Within G0W0@ωB97X-D3(BJ)//ωB97X-D3(BJ), gaseous SiH3(hfac) (name: (hexafluoroacetylacetonato)silane) (remark: not checked against measurements) is found to have an ionization energy of occupied level 19, counted from the highest, degenerate levels grouped of 20.7 eV, an ionization energy of occupied level 20, counted from the highest, degenerate levels grouped of 20.7 eV, an ionization energy of occupied level 21, counted from the highest, degenerate levels grouped of 21.6 eV, an ionization energy of occupied level 22, counted from the highest, degenerate levels grouped of 22.6 eV, an ionization energy of occupied level 23, counted from the highest, degenerate levels grouped of 24.2 eV and an ionization energy of occupied level 24, counted from the highest, degenerate levels grouped of 25.1 eV.
Within G0W0@ωB97X-D3(BJ)//ωB97X-D3(BJ), gaseous IrCl2Br (name: bromodichloroiridium) (remark: not checked against measurements) is found to have an ionization energy of occupied level 19, counted from the highest, degenerate levels grouped of 15.3 eV, an ionization energy of occupied level 20, counted from the highest, degenerate levels grouped of 15.8 eV, an ionization energy of occupied level 21, counted from the highest, degenerate levels grouped of 24.5 eV, an ionization energy of occupied level 22, counted from the highest, degenerate levels grouped of 25.2 eV and an ionization energy of occupied level 23, counted from the highest, degenerate levels grouped of 25.8 eV.